According to rev-vdW-DF2, pseudomorphic gold on zinc (0001) (remark: the same calculation in r2SCAN+rVV10 missed its lab check on wetting; a layer relaxed to another structure in this method) has a layer-resolved formation energy per atom, ML 2, relative to unstrained bulk metal of 0.33 eV and a layer-resolved formation energy per atom, ML 3, relative to unstrained bulk metal of 0.32 eV.
At the r2SCAN+rVV10 level, pseudomorphic iridium on palladium (110) (remark: this method missed its lab check on wetting; the slab's magnetism may be an artefact) shows a layer-resolved formation energy per atom, ML 2, relative to unstrained bulk metal of -0.25 eV.
At the DFT (PBEsol) level, pseudomorphic ruthenium on nickel (111) (remark: the same calculation in r2SCAN+rVV10 missed its lab check on wetting; the program warned about an electronic state) shows a layer-resolved formation energy per atom, ML 2, relative to unstrained bulk metal of 0.68 eV, a layer-resolved formation energy per atom, ML 3, relative to unstrained bulk metal of 0.74 eV and an energy per film atom to move the first monolayer from on top of the substrate to just below its top layer of 0.00 eV.
According to DFT (PBEsol), pseudomorphic iron on palladium (111) (remark: the same calculation in r2SCAN+rVV10 missed its lab check on wetting; a layer relaxed to another structure in this method) has a layer-resolved formation energy per atom, ML 2, relative to unstrained bulk metal of 0.18 eV and a layer-resolved formation energy per atom, ML 3, relative to unstrained bulk metal of 0.31 eV.
At the r2SCAN+rVV10 level, pseudomorphic Nb on Pt(100) (remark: this method missed its lab check on wetting; the program warned about an electronic state) shows a layer-resolved formation energy per atom, ML 2, relative to unstrained bulk metal of -0.33 eV, a layer-resolved formation energy per atom, ML 3, relative to unstrained bulk metal of 0.28 eV and an energy per film atom to move the first monolayer from on top of the substrate to just below its top layer of -1.65 eV.
According to DFT (PBEsol), pseudomorphic Pb on bare ZrN(100) (remark: the same calculation in r2SCAN+rVV10 missed its lab check on wetting; a layer relaxed to another structure in this method) has a layer-resolved formation energy per atom, ML 2, relative to unstrained bulk metal of 0.05 eV.